According to r2SCAN with HSE06 band edges, the molybdenum interstitial in Si2ON2 (Cmc21) (chemical potentials referenced to the elemental phases) (remark: a lower state may be missing; not checked against measurements) has an energy of defect formation with the Fermi level at the gap centre of 5.75 eV and an equilibrium charge state for a mid-gap Fermi level of 1 e.
According to r2SCAN with HSE06 band edges, interstitial F in tetragonal PbTiO3 (P4mm) (with the pure elements as reservoirs) (remark: a lower state may be missing; not checked against measurements) has an energy of defect formation with the Fermi level at the gap centre of -1.11 eV and an equilibrium charge state for a mid-gap Fermi level of -1 e.
According to r2SCAN with HSE06 band edges, interstitial C in α-AlF3 (R-3c) (with the pure elements as reservoirs) (remark: a lower state may be missing; not checked against measurements) has an energy of defect formation with the Fermi level at the gap centre of 6.96 eV and an equilibrium charge state for a mid-gap Fermi level of 0.00 e.
According to rev-vdW-DF2 with HSE06 band edges, P on Ti's site in Pb2ZrTiO6 (R3m) (with the pure elements as reservoirs) (remark: not checked against measurements) has an energy of defect formation with the Fermi level at the gap centre of 4.58 eV and an equilibrium charge state for a mid-gap Fermi level of 1 e.
At the r2SCAN with HSE06 band edges level, germanium at the aluminum position in Y3Al5O12 garnet (substitutional on Wyckoff site 24d with 4 oxygen atoms around it at a mean 1.77 Å, each species in equilibrium with its pure element) (remark: not checked against measurements) shows an energy of defect formation with the Fermi level at the gap centre of 3.65 eV and an equilibrium charge state for a mid-gap Fermi level of 1 e.
According to rev-vdW-DF2 with HSE06 band edges, interstitial Cl in GaAl7N8 (Cm) (an ordered alloy, with the pure elements as reservoirs) (remark: a lower state may be missing; not checked against measurements) has an energy of defect formation with the Fermi level at the gap centre of 6.59 eV and an equilibrium charge state for a mid-gap Fermi level of 1 e.
At the r2SCAN with HSE06 band edges level, phosphorus at the gallium position in CuAu-I Ga0.5Al0.5As (ordered alloy, chemical potentials referenced to the elemental phases) (remark: not checked against measurements) shows an energy of defect formation with the Fermi level at the gap centre of 2.72 eV and an equilibrium charge state for a mid-gap Fermi level of 1 e.
At the rev-vdW-DF2 with HSE06 band edges level, phosphorus at the germanium position in zinc-blende Ge0.5Si0.5 (chemical potentials referenced to the elemental phases) (remark: not checked against measurements) shows an energy of defect formation with the Fermi level at the gap centre of 0.17 eV and an equilibrium charge state for a mid-gap Fermi level of 1 e.
According to r2SCAN with HSE06 band edges, nitrogen at the oxygen position in ordered Hf0.5Zr0.5O2 (P21) (ordered alloy structure, 2a position with a local environment of 2 Zr, 1 Hf and 1 O at distances averaging 2.21 Å, growth conditions minimizing the defect formation energy, μ − μ(element) = -1.03 eV for N and -4.13 eV for O) (remark: not checked against measurements) has an energy of defect formation with the Fermi level at the gap centre of 1.56 eV.
According to HSE06, a substitutional platinum atom in diamond-cubic Ge (chemical potentials referenced to the elemental phases) (remark: an unsure finite-size correction; a hybrid suits this metal reservoir poorly; not checked against measurements) has an energy of defect formation with the Fermi level at the gap centre of 0.41 eV, an equilibrium charge state for a mid-gap Fermi level of 0.00 e, an energy of formation for net charge 0 with the electron chemical potential at the VBM of 0.41 eV, an energy of formation for net charge -1 with the electron chemical potential at the VBM of 0.90 eV and an energy of formation for net charge -2 with the electron chemical potential at the VBM of 1.66 eV.
At the r2SCAN+rVV10 with HSE06 band edges level, ruthenium at the molybdenum position in 2H-MoSe2 (chemical potentials referenced to the elemental phases) (remark: not checked against measurements) shows an energy of defect formation with the Fermi level at the gap centre of 2.33 eV and an equilibrium charge state for a mid-gap Fermi level of 0.00 e.
At the r2SCAN with HSE06 band edges level, beryllium at the zirconium position in m-ZrO2 (chemical potentials referenced to the elemental phases) (remark: not checked against measurements) shows an energy of defect formation with the Fermi level at the gap centre of 5.96 eV and an equilibrium charge state for a mid-gap Fermi level of -2 e.
At the rev-vdW-DF2 with HSE06 band edges level, indium at the boron position in Al7BN8 (Cm) (ordered alloy, chemical potentials referenced to the elemental phases) (remark: not converged with the cell's size; not checked against measurements) shows an energy of defect formation with the Fermi level at the gap centre of 1.00 eV and an equilibrium charge state for a mid-gap Fermi level of 0.00 e.
At the rev-vdW-DF2 with HSE06 band edges level, sodium at the hafnium position in tetragonal HfO2 (chemical potentials referenced to the elemental phases) (remark: not checked against measurements) shows an energy of defect formation with the Fermi level at the gap centre of 5.48 eV and an equilibrium charge state for a mid-gap Fermi level of -3 e.
At the HSE06 level, the manganese interstitial in zinc-blende GaAs (chemical potentials referenced to the elemental phases) (remark: a lower state may be missing; a hybrid suits this metal reservoir poorly; not checked against measurements) shows an energy of defect formation with the Fermi level at the gap centre of 1.05 eV, an equilibrium charge state for a mid-gap Fermi level of 2 e, an energy of formation for net charge +2 with the electron chemical potential at the VBM of -0.30 eV and an energy of formation for net charge +1 with the electron chemical potential at the VBM of 0.85 eV.
At the HSE06 level, Ge on C's site in B4C (Cm) (on the 2a site with 6 B neighbours at a mean 1.74 Å, with the pure elements as reservoirs) (remark: not checked against measurements) shows an energy of defect formation with the Fermi level at the gap centre of 2.48 eV, an equilibrium charge state for a mid-gap Fermi level of 0.00 e and an energy of formation for net charge 0 with the electron chemical potential at the VBM of 2.48 eV.
According to HSE06, Li on Mg's site in MgAl2O4 spinel (Fd-3m) (with the pure elements as reservoirs) (remark: a lower state may be missing; not checked against measurements) has an energy of defect formation with the Fermi level at the gap centre of 1.76 eV, an equilibrium charge state for a mid-gap Fermi level of -1 e, an energy of formation for net charge +1 with the electron chemical potential at the VBM of 4.37 eV, an energy of formation for net charge 0 with the electron chemical potential at the VBM of 4.40 eV and an energy of formation for net charge -1 with the electron chemical potential at the VBM of 5.35 eV.
According to HSE06, gold at the yttrium position in cubic Y2O3 (substitutional on Wyckoff site 24d with 6 oxygen atoms around it at a mean 2.28 Å, each species in equilibrium with its pure element) (remark: a hybrid suits this metal reservoir poorly; not checked against measurements) has an energy of defect formation with the Fermi level at the gap centre of 10.30 eV, an equilibrium charge state for a mid-gap Fermi level of -2 e, an energy of formation for net charge +2 with the electron chemical potential at the VBM of 8.40 eV, an energy of formation for net charge +1 with the electron chemical potential at the VBM of 9.40 eV, an energy of formation for net charge 0 with the electron chemical potential at the VBM of 10.44 eV and an energy of formation for net charge -2 with the electron chemical potential at the VBM of 15.95 eV.
According to rev-vdW-DF2 with HSE06 band edges, titanium at the tantalum position in B-Ta2O5 (chemical potentials referenced to the elemental phases) (remark: not checked against measurements) has an energy of defect formation with the Fermi level at the gap centre of 0.69 eV and an equilibrium charge state for a mid-gap Fermi level of -1 e.
According to HSE06, La on Y's site in YAl3N4 (Cm) (an ordered alloy, with the pure elements as reservoirs) (remark: a hybrid suits this metal reservoir poorly; not checked against measurements) has an energy of defect formation with the Fermi level at the gap centre of 1.79 eV, an equilibrium charge state for a mid-gap Fermi level of 0.00 e, an energy of formation for net charge +1 with the electron chemical potential at the VBM of 1.28 eV and an energy of formation for net charge 0 with the electron chemical potential at the VBM of 1.79 eV.
At the HSE06 level, the argon interstitial in 2H-MoS2 (chemical potentials referenced to the elemental phases) (remark: a lower state may be missing; not checked against measurements) shows an energy of defect formation with the Fermi level at the gap centre of 4.03 eV, an equilibrium charge state for a mid-gap Fermi level of 0.00 e and an energy of formation for net charge 0 with the electron chemical potential at the VBM of 4.03 eV.
At the rev-vdW-DF2 with HSE06 band edges level, Ag on Sn's site in alpha-SnO (P4/nmm) (with the pure elements as reservoirs) (remark: an unsure finite-size correction; not converged with the cell's size; not checked against measurements) shows an energy of defect formation with the Fermi level at the gap centre of 1.70 eV and an equilibrium charge state for a mid-gap Fermi level of -1 e.
According to rev-vdW-DF2 with HSE06 band edges, a substitutional tantalum atom in c-Si (chemical potentials referenced to the elemental phases) (remark: not checked against measurements) has an energy of defect formation with the Fermi level at the gap centre of 3.64 eV and an equilibrium charge state for a mid-gap Fermi level of 0.00 e.
At the HSE06 level, manganese at the gallium position in α-Ga2O3 (R-3c) (chemical potentials referenced to the elemental phases) (remark: a hybrid suits this metal reservoir poorly; not checked against measurements) shows an energy of defect formation with the Fermi level at the gap centre of -0.16 eV, an equilibrium charge state for a mid-gap Fermi level of 1 e, an energy of formation for net charge +1 with the electron chemical potential at the VBM of -2.48 eV, an energy of formation for net charge 0 with the electron chemical potential at the VBM of -0.03 eV and an energy of formation for net charge -1 with the electron chemical potential at the VBM of 3.34 eV.
At the rev-vdW-DF2 with HSE06 band edges level, fluorine at the selenium position in As2Se3 (C2/m) (Wyckoff position 4i, 3-fold coordinated by As at 2.64 Å on average, Δμi = 0 for all elements (elemental references)) (remark: not checked against measurements) shows an energy of defect formation with the Fermi level at the gap centre of -2.02 eV and an equilibrium charge state for a mid-gap Fermi level of 1 e.
At the HSE06 level, the ruthenium interstitial in ordered Ge0.25Si0.75 (P-4m2) (ordered alloy, chemical potentials referenced to the elemental phases) (remark: a lower state may be missing; a hybrid suits this metal reservoir poorly; not checked against measurements) shows an energy of defect formation with the Fermi level at the gap centre of 1.51 eV, an equilibrium charge state for a mid-gap Fermi level of 0.00 e, an energy of formation for net charge +1 with the electron chemical potential at the VBM of 1.37 eV and an energy of formation for net charge 0 with the electron chemical potential at the VBM of 1.51 eV.
According to rev-vdW-DF2 with HSE06 band edges, chromium at the scandium position in ordered Sc0.125Al0.875N (Cm) (ordered alloy, chemical potentials referenced to the elemental phases) (remark: not checked against measurements) has an energy of defect formation with the Fermi level at the gap centre of 2.70 eV and an equilibrium charge state for a mid-gap Fermi level of 1 e.
According to rev-vdW-DF2 with HSE06 band edges, rhenium at the lanthanum position in hexagonal La2O3 (P-3m1) (chemical potentials referenced to the elemental phases) (remark: not checked against measurements) has an energy of defect formation with the Fermi level at the gap centre of 7.18 eV and an equilibrium charge state for a mid-gap Fermi level of 2 e.
At the rev-vdW-DF2 with HSE06 band edges level, interstitial Mg in 2H-WSe2 (P63/mmc) (with the pure elements as reservoirs) (remark: a lower state may be missing; not checked against measurements) shows an energy of defect formation with the Fermi level at the gap centre of 0.90 eV and an equilibrium charge state for a mid-gap Fermi level of 2 e.
At the rev-vdW-DF2 with HSE06 band edges level, gold at the boron position in h-BN (chemical potentials referenced to the elemental phases) (remark: not converged with the cell's size; not checked against measurements) shows an energy of defect formation with the Fermi level at the gap centre of 9.95 eV and an equilibrium charge state for a mid-gap Fermi level of 0.00 e.
At the HSE06 level, magnesium at the zinc position in ZnInGaO4 (R3m) (chemical potentials referenced to the elemental phases) (remark: not checked against measurements) shows an energy of defect formation with the Fermi level at the gap centre of -2.47 eV, an equilibrium charge state for a mid-gap Fermi level of 0.00 e and an energy of formation for net charge 0 with the electron chemical potential at the VBM of -2.47 eV.
At the rev-vdW-DF2 with HSE06 band edges level, iridium at the aluminum position in zinc-blende AlAs (chemical potentials referenced to the elemental phases) (remark: not checked against measurements) shows an energy of defect formation with the Fermi level at the gap centre of 2.79 eV and an equilibrium charge state for a mid-gap Fermi level of 0.00 e.